Calculated properties

1. PbTa2O6 (P4/mmm), +2.25% uniaxial strain along [001]: DFT-HSE06 calculated band gap 3.1 eV
2. ordered Ba<sub>0.5</sub>Sr<sub>0.5</sub>WO<sub>4</sub> (I-4): DFT-r2SCAN calculated band gap 4.9 eV